DFT-PBE run on Sn4PbTe5 (I4/mmm) finished: volume = 34 Å³/atom